(301)-oriented tetragonal Al<sub>4</sub>Nb<sub>2</sub>Zr surface [I4/mmm]; r²SCAN; specific surface energy 2.13 J m⁻²
(110)-oriented cubic InVRu<sub>2</sub> surface [Fm-3m]; r²SCAN; specific surface energy 2.07 J m⁻²
(11-1)-oriented triclinic NbBi<sub>17</sub>Y<sub>6</sub>O<sub>36</sub> surface [P1]; r²SCAN; specific surface energy 0.51 J m⁻²
(10-11)-oriented hexagonal Pt<sub>3</sub>Co<sub>13</sub> surface [P-6m2]; r²SCAN; specific surface energy 2.23 J m⁻²
(001)-oriented orthorhombic Au<sub>3</sub>Ca<sub>2</sub>As surface [Cmce]; r²SCAN; specific surface energy 0.88 J m⁻²
(11-24)-oriented hexagonal InLa<sub>2</sub> surface [P-6m2]; r²SCAN; specific surface energy 0.82 J m⁻²
Sr2GaTaO6 [I4/m], (121) surface; r²SCAN; specific surface energy 1.31 J m⁻²
(201)-oriented orthorhombic Sc<sub>4</sub>Sb<sub>3</sub>Te surface [Cmmm]; r²SCAN+rVV10; specific surface energy 0.67 J m⁻²
(21-30)-oriented hexagonal Laves phase Os<sub>2</sub>Ho surface; r²SCAN; specific surface energy 2.42 J m⁻²
(31-1)-oriented monoclinic Sn<sub>4</sub>Ag<sub>3</sub>Se<sub>8</sub> surface [C2/m]; r²SCAN+rVV10; specific surface energy 0.50 J m⁻²
(110)-oriented monoclinic Cu<sub>2</sub>SiSe<sub>3</sub> surface [Cc]; r²SCAN; specific surface energy 0.36 J m⁻²
(101)-oriented tetragonal Sn<sub>2</sub>GaNb<sub>5</sub> surface [I4/mcm]; r²SCAN+rVV10; specific surface energy 2.16 J m⁻²